Calculations on monoclinic ordered Mg0.8Zn0.2O (space group C2/m) (T/K = 600) with r²SCAN yield a cubic force at classical thermal amplitudes (% of harmonic) of 19, a four-phonon share of heat-carrying phonon scattering in per cent of 17 and a wave-like tunneling share of κL in percent of 14.